Simulation summary

At the DFT-r2SCAN level, a neutral Pd-on-Y antisite in YPdGa2 in Cmcm (32-atom cell) shows an average outward movement of the atoms coordinating the defect site of -0.055 angstrom and a displacement d_max of the most displaced host atom of 0.227 angstrom. At the DFT-r2SCAN level, a neutral indium-site vacancy (VIn) (site 4 of 4) in triclinic ordered InP0.5As0.5 in P1 (simulation box of 32 atoms) shows an average outward movement of the atoms coordinating the defect site of -0.233 angstrom and a displacement d_max of the most displaced host atom of 0.333 angstrom. At the DFT-r2SCAN level, neutral gallium on the arsenic site (GaAs) (next to 1 Al and 3 Ga) in triclinic Ga3AlAs2Sb2 in P1 (simulation box of 32 atoms) shows an average outward movement of the atoms coordinating the defect site of -0.028 angstrom and a displacement d_max of the most displaced host atom of 0.106 angstrom. According to DFT-r2SCAN, a neutral As-on-Ga antisite (site 5 of 5) in Ga5Al3N6As2 in P3m1 (48-atom cell) has an average outward movement of the atoms coordinating the defect site of 0.369 angstrom and a displacement d_max of the most displaced host atom of 0.464 angstrom. According to DFT-r2SCAN, neutral copper on the rhodium site (CuRh) in orthorhombic Rh-Cu-Al compound RhCu2Al4 in Cmmm (simulation box of 42 atoms) has an average outward movement of the atoms coordinating the defect site of 0.004 angstrom and a displacement d_max of the most displaced host atom of 0.042 angstrom. At the DFT-r2SCAN level, a neutral Ag vacancy in AgIn2 in Fm-3m (24-atom cell) shows an average outward movement of the atoms coordinating the defect site of -0.129 angstrom and a displacement d_max of the most displaced host atom of 0.129 angstrom. According to DFT-r2SCAN, a neutral Ca-on-Sn antisite in CaZnSn in F-43m (24-atom cell) has an average outward movement of the atoms coordinating the defect site of 0.041 angstrom and a displacement d_max of the most displaced host atom of 0.097 angstrom. At the DFT-PBEsol level, a neutral oxygen-site vacancy (VO) (site 1 of 2) in tetragonal BaSnO3 (barium tin oxide) in P4/mmm (biaxially strained by -3% in the (001) plane, cell of 30 atoms) shows an average outward movement of the atoms coordinating the defect site of -0.171 angstrom and a displacement d_max of the most displaced host atom of 0.225 angstrom.